First-principles data

β-Si3N4(0001) with 6.0 NH2/nm² and 6.0 NH/nm², band of the symmetric N-H stretch of hydrogen-bonded NH2 bonded to Hf and Si (one mode per cell) at the reacting site before the step N-H* + N-HfCl3* → (N)2HfCl2* + HCl (earlier: HfCl4 binds at N-H and loses Cl as HCl), 1.5 nm² cell by DFT (PBEsol) -> mean length of the stretching bonds 1.033 Å
H-precovered GaN(000-1), reaction site excepted, reaction SiH3* + H* → SiH4(g) (recombinative desorption) at two neighbouring top atoms (N-SiH3 and N-H), H on three top atoms in four, 1.05 nm² cell by r²SCAN+rVV10 -> zero-point correction to the reaction energy (to the separated products) -0.21 eV